DFT results

[r²SCAN+rVV10] SrB2O3F2 (P31m): energy of formation = -3.26 eV/atom
[DFT (r2SCAN)] Cd7S5Se2 (C2/m) (remark: doubtful: it includes the strain energy of another functional's geometry): energy of formation = -0.70 eV/atom
[DFT (r2SCAN)] BaLuAuS2Te (Cmcm): energy of formation = -1.60 eV/atom
[OFR2] Ta6GeSb (Pm-3): energy of formation = -0.13 eV/atom
[DFT (PBEsol)] Mo2V2C3 (R3m): energy of formation = -0.33 eV/atom
[rVV10] Co5GaAs (P4/mmm): energy of formation = 0.03 eV/atom
[PET-OMat-S (machine-learned potential)] Fe2Pt2CuNi2 (C2/m): energy of formation = -0.12 eV/atom
[DFT (PBEsol)] Sr2CuF6 (Cmce): energy of formation = -3.12 eV/atom
[DFT (PBEsol)] NiGeO3 (R32), 88% unlike-species pairs, R32 ordering (remark: not the ground state): energy of formation = -1.25 eV/atom
[DFT (PBEsol)] KBaP (F-43m): energy of formation = -0.70 eV/atom
[hybrid DFT (HSE06)] La3Ga4 (Immm): energy of formation = -0.75 eV/atom
[DFT (r2SCAN)] La4AgO7 (C2/m): energy of formation = -3.18 eV/atom
[hybrid DFT (HSE06)] RhIn2 (Fm-3m): energy of formation = -0.46 eV/atom
[PET-OMat-S (machine-learned potential)] TiNi6Ge6 (P6/mmm): energy of formation = -0.32 eV/atom
[RPA@r²SCAN] MgCoNi2B (P4/mmm): energy of formation = -0.16 eV/atom
[hybrid DFT (HSE06)] CaZnSn (P63/mmc): energy of formation = -0.52 eV/atom
[hybrid DFT (HSE06)] NaAu3ZrTe4 (P-42m): energy of formation = -0.47 eV/atom
[DFT (LDA)] Mg6PbO8 (Fm-3m): energy of formation = -2.57 eV/atom
[WC] In2Al2NSb3 (Pmm2) (remark: doubtful: it includes the strain energy of another functional's geometry): energy of formation = -0.14 eV/atom
[AM05] AgLiAl2Te4 (I-4): energy of formation = -0.46 eV/atom
[PET-OMat-S (machine-learned potential)] PdNiIn2 (P3m1): energy of formation = 0.06 eV/atom
[SevenNet-0 (machine-learned potential)] Ti3Ru3GeSi2 (P-62m): energy of formation = -0.81 eV/atom
[MACE-MPA-0 (machine-learned potential)] LaY5IrSe2 (Amm2): energy of formation = -0.91 eV/atom
[rSCAN] Li3NbS2Se2 (Cc), 67% unlike-species pairs, Cc ordering (remark: doubtful: it includes the strain energy of another functional's geometry): energy of formation = -1.23 eV/atom